Task: estimate the r2SCAN result for K2CoO3 in Cmcm.
Answer: heat of formation -1.31 eV per atom

Q: What does r2SCAN give for Sm3AlC in Pm-3m?
A: The heat of formation is -0.38 eV per atom.

Q: What does r²SCAN+rVV10 give for cubic La$_2$PCl$_3$ in Pn$\bar{3}$m?
A: The heat of formation is -2.30 eV per atom.

Q: What does r²SCAN+U give for orthorhombic BaFe$_2$O$_4$ in Ima2?
A: The heat of formation is -2.17 eV per atom.

Q: What does r2SCAN give for tetragonal EuOs$_4$B$_4$ in P4$_2$/nmc?
A: The heat of formation is -0.18 eV per atom.

Task: estimate the r²SCAN+U+rVV10 result for monoclinic MgTiSCl$_3$ in Pc.
Answer: heat of formation -1.88 eV per atom

Q: What does r²SCAN+D4 give for CNI in R3m?
A: The heat of formation is 0.58 eV per atom.
As measured, it has a formation enthalpy of 39.71 kcal/mol (298 K).

Task: estimate the PBE result for orthorhombic K$_3$OCl in Pnma.
Answer: heat of formation -1.41 eV per atom